When ordered Cd0.5Zn0.5P2(001) (space group P4_1) is calculated with DFT-r2SCAN, the γ_surf is 0.55 J/m². We ran DFT-r2SCAN on ordered Mg0.5Zn0.5S (space group P-4m2) (temperature: 300, grain: 20) and found that its κ_ph ∥ c (300 K, BTE, r2SCAN) is 15.05 W m-1 K-1. When the (131) surface of C49 TiSi2 (space group Cmcm) is calculated with r2SCAN+rVV10, the γ_surf is 1.86 J/m². We ran DFT-r2SCAN on La3Ga5O12 (lanthanum gallium oxide) (space group Ia-3d) and found that its volume per atom is 12.7 Å^3/atom. When CuAu2TaTe4 (copper gold tantalum telluride) (space group P-42m) (temperature: 600, bands: hse06, carriers: holes, doping: 19) is calculated with r2SCAN's bands fitted to HSE06's (with spin-orbit coupling), the SOC-included HSE06 gap of the input bands is 1.47 eV. We ran r2SCAN+rVV10 on Ta2WSb (tantalum tungsten antimonide) (space group P4_2/mmc) and found that its ΔH_f is 0.00 eV/atom. We ran DFT-r2SCAN on the (411) surface of Mo4RuSi3 (molybdenum ruthenium silicide) (space group I4/mcm) and found that its vacuum work function is 4.46 eV. We ran phonons alone in r2SCAN, at 300 K on SrCo2Al9 (space group Cmc21) and found that its electron MFP at 300 K from r²SCAN is 3.2 nm. When BP4O7N3 (space group Cc) is calculated with DFT-r2SCAN, the volume per atom is 11.7 Å^3/atom. We ran DFT-r2SCAN on Cs3YBiSb (space group Pbcm) (temperature: 300) and found that its maximum directional lattice thermal conductivity at 300 K from the Boltzmann transport equation with r2SCAN is 0.52 W m-1 K-1, its isotropic average of the lattice thermal conductivity tensor at 300 K without isotopic disorder (phonon Boltzmann equation, r2SCAN meta-GGA) is 0.37 W m-1 K-1, its four-phonon scattering rate of heat-carrying phonons normalized to their total rate at 300 K (Boltzmann equation, r2SCAN functional) is 11.9 %, its mean free path above which phonons carry half of the heat at 300 K (Boltzmann transport, r²SCAN) is 9.7 nm, its BTE-calculated LTC along the a axis at 300 K using r2SCAN is 0.30 W m-1 K-1 and its b-axis lattice thermal conductivity at 300 K from the Boltzmann transport equation with r2SCAN is 0.29 W m-1 K-1. When Ti2IrCuGe2 (titanium iridium copper germanide) (space group I-42d) is calculated with DFT-r2SCAN, the ρ_calc is 8.34 g/cm3, the decomposition energy (negative if stable) is 17 meV atom⁻¹ and the atomisation energy per atom is 5.30 eV/atom. When Cu2BeSnTe4 (space group I-4) is calculated with AMSET without the carriers' screening of phonons (r2SCAN's bands fitted to HSE06's, with spin-orbit coupling), the thermoelectric power from AMSET for 10¹⁹ electrons/cm³ at 600 K is -330 μV K⁻¹ and the 1/τ_POP (electrons, pure crystal, 600 K) is 21.7 per ps. We ran r2SCAN+rVV10 on Li2MgSe2 (lithium magnesium selenide) (space group R3m) and found that its incompressibility is 42 GPa. We ran DFT-r2SCAN on the (20-3) surface of Hf5Zr2N2 (hafnium zirconium nitride) (space group C2/m) and found that its γ_surf is 1.68 J/m². When CdGaAsS (space group Pmm2) is calculated with TASK, the computed difference between the minimum direct gap and the fundamental gap with the TASK functional is 0.00 eV. We ran DFT-r2SCAN on Zr5Cu4 (space group I4/mmm) and found that its volume per atom is 18.0 Å^3/atom. When Ga2O3 (gallium oxide) (space group Cmc2_1) is calculated with DFT-r2SCAN, the optical permittivity ε_opt is 3.01, the lowest optical phonon frequency at Γ is 106 cm^-1, the max. Gamma-point phonon frequency (incl. LO/TO splitting) is 950 cm^-1 and the mean polar phonon frequency is 202 cm^-1. Experimentally, Ga2O3 (β, C2/m) has an electronic permittivity of 3.6. When Nb4Mo2C5 (niobium molybdenum carbide) (space group C2/m) is calculated with DFT-r2SCAN, the magnetization M is 0.00 μB per atom. We ran an optimally tuned hybrid (PBE-based, with a spin-orbit correction) on Li7NbO6 (lithium niobium oxide) (space group R3) and found that its computed optimally tuned hybrid-functional separation between the lowest direct gap and the fundamental gap is 0.25 eV. We ran DFT-r2SCAN on KNaSn2Cl6 (space group R3) and found that its electronic contribution to the dielectric constant from r2SCAN is 3.30. When NbReTe4 (space group Pmma) is calculated with r2SCAN+rVV10, the ΔH_f is -0.32 eV/atom. We ran DFT-r2SCAN on TiAg7Cd3Al3B4 (space group P3m1) and found that its G-modulus is 43 GPa and its elastic modulus (E) is 113 GPa. When SrLaBi3Nb2O11Te (space group P2_1) (gap: HSE06, wavelength: 248, period: 100, width: 30, height: 150) is calculated with Meep, on r2SCAN with the gap of HSE06, the WGP ER (λ = 248 nm) is 48.7 dB and the wire-grid polarizer transmittance at 248 nm is 42 %. We ran HSE06 with spin-orbit coupling where it matters, averaged at 300 K, over all directions on GePo (space group P2_13) (carriers: holes) and found that its ⟨m_h*⟩ (HSE06) is 0.09 mₑ. We ran DFT-r2SCAN on CoFe2N3 (space group Imm2) and found that its ρ_calc is 5.60 g/cm3, its decomposition energy (negative if stable) is 103 meV atom⁻¹, its atomisation energy per atom is 4.76 eV/atom and its D(E_F) is 0.38 per eV per atom. We ran DFT-r2SCAN on the (105) surface of Ca3YO4 (calcium yttrium oxide) (space group I4/mmm) and found that its γ_surf is 0.90 J/m². We ran DFT-r2SCAN on KNaCaSiS4 (space group Cc) and found that its maximum directional lattice thermal conductivity at 300 K from the Boltzmann transport equation with r2SCAN is 1.86 W m-1 K-1. When ZrNbO3N (space group Pca2_1) is calculated with DFT-HSE06, the ΔH_f is -2.68 eV/atom. We ran DFT-r2SCAN on Tl3Sc3Te2Se4(001) (space group C2/m) and found that its E_vac − E_VBM is 3.94 eV. We ran DFT-r2SCAN on Ti3CrC4 (space group P63/mmc) and found that its volume per atom is 9.6 Å^3/atom. We ran DFT-r2SCAN on Li2HgSiO4 (space group I-42m) and found that its volume per atom is 11.1 Å^3/atom. When Bi2SF4 (space group R-3m) is calculated with HSE06+D3, the magnetization M is 0.00 μB per atom.